Computed values

Within r2SCAN+rVV10, the band of the O-H stretch of weakly hydrogen-bonded OH bonded to two Hf (the lower in wavenumber of 2 such; one mode per cell) at the reacting site after the step O-H* + (O)2HfCl2* → (O)3HfCl* + HCl (earlier: HfCl4 binds at O-H and loses Cl as HCl, then the grafted group loses Cl as HCl to another O-H; one surface proton had also moved) on hydroxylated m-HfO2(001) with 7.6 bridging OH/nm² (1.1 nm² supercell) (remark: the product may have lower forms) is found to have an average bond length for the stretching mode of 0.971 Å, a bond-projected interatomic force constant in Cartesian coordinates of 45.4 eV/Å² and a H···O hydrogen bond distance of 2.36 Å.
A C atom (bonded to 3 H and C; 3.4 Å above the adsorbate-free surface's top heavy atom) of intact adsorbed AlEt3 on bare Co(0001) (coverage 1.19 per nm²) was studied in PBEsol ΔSCF on r2SCAN+rVV10 geometries (remark: not checked against measurements; partly dissociated, with a bond stretched by over 18%; at best metastable, as a reacted form is lower), where its core-level C 1s binding-energy shift (relative to C bonded to 3 H and C in gaseous AlEt3, after adding the adsorbate-free surface's work function) equals -0.81 eV.
the sublimation Ga2(C7H17N2O)2(Me)4(s) → Ga2(C7H17N2O)2(Me)4(g) (C7H17N2O has SMILES CN(C)CC([O-])CN(C)C) (molecular crystal, space group P-1, 1 formula unit per primitive cell, hypothetical packing copied from the In analogue, an ordered model of a disordered crystal) was studied in r2SCAN+rVV10//rev-vdW-DF2 (remark: the same calculation in rev-vdW-DF2 missed its lab check on differences between like compounds), where its ΔH_subl at T = 298 K equals 146.3 kJ mol⁻¹.
The reaction OH(surface) + 1/2 Br2(g) → Br(surface) + 1/2 O2(g) + 1/2 H2(g) on rearranged form of hydroxylated tetragonal SrTiO3(001), SrO-ended, with OH that bridge two Sr and lattice OH, after replacing 1.7 OH per nm² by Br (1.21 nm² cell) was studied in RPBE//r2SCAN+rVV10 (remark: not checked against measurements), where its average ΔE of reaction over the coverage range from zero to the present coverage equals 0.78 eV.
Within r2SCAN+rVV10 on rev-vdW-DF2 geometries, an ordered monolayer of the amine C4H11N (R-NH2 → RNH2*, R = butyl) on uncoated θ-TaN(0001) whose outermost layer is Ta (molecules packed at 3.84 per nm², 2 to a cell) (remark: this kind of calculation missed its lab check; such changes were mostly too negative) is found to have a Φ_coated − Φ_uncoated of -2.77 eV.
(CH3)3CNH2 on Cp-precovered Rh(111) (1.9 Cp/nm²) (1.57 nm² surface supercell) was studied in r2SCAN+rVV10//rev-vdW-DF2 (remark: the same calculation in rev-vdW-DF2 missed its lab check on clean surfaces; the slab's lower magnetic state isn't used), where its adsorption energy, with more negative values meaning stronger binding equals -1.45 eV.
Interstitial Mn in zinc-blende BP (space group F-43m) was studied in HSE06 (remark: a lower state may be missing; this method missed its lab check on levels), where its ZPL for capture of a valence-band hole (initial charge state 0) equals 1.00 eV, its relaxation energy E_rel (hole capture, initial charge 0) equals 0.07 eV, its luminescence peak if a centre of charge 0 captures a hole radiatively equals 0.93 eV and its 300 K emission peak width (FWHM) for capture of a VBM hole by the 0 charge state equals 0.14 eV.
Within RPBE, interface diffusion of Ta along the Cu(111)‖3C-SiC(111) coincidence interface (Si-terminated 3C-SiC) (near-coincidence 13:9 cell, rotated through 13.9°, SiC layer under -1.4% and -1.4% in-plane strain) (remark: the same calculation in r2SCAN missed its lab check; an idealized interface) is found to have an excess energy of Ta on a substitutional site over the most favorable Ta configuration there of 0.00 eV and an energy of substitutional Ta paired with an Cu-site vacancy, relative to the lowest-energy Ta state there of 0.82 eV.